DFT results

Formula  Symmetry  System  Theory  Remark  Result
Na2HfS3  C2/m, no. 12  -  r²SCANh  -  calculated least direct gap 3.21 eV; density 4.29 g/cm³; energy above competing phases -194 meV/atom
Cs3YBi2Se6  C2/m  light: 520, lifetime: 1, gap: G0W0, bands: semilocal  AMSET (on r²SCAN's bands)  -  mobility of electrons in the cell 9.0 cm²/(V s); mobility of holes in the cell 6.8 cm²/(V s)
KSrNi2Ti8N12  C2/m, no. 12  -  r2SCAN  the magnetic order is undecided  net magnetic moment 0.06 μB/atom
Pb2ScSbO6  R3  -  r2SCAN  -  density 8.36 g/cm³; cohesive energy 4.98 eV/atom
ZrNbAl  Pmm2  -  r2SCAN  -  formation energy -0.37 eV/atom
Mn3CrO6  Ia-3, no. 206  -  r2SCAN  -  net magnetic moment 0.00 μB/atom
PaSc3OsPt3Sb4  R3m, no. 160  (10-11) surface plane  r2SCAN  -  surface energy 1.32 J/m2
BeGa2SiN4  P3m1, no. 156  -  r2SCAN  -  formation energy -0.79 eV/atom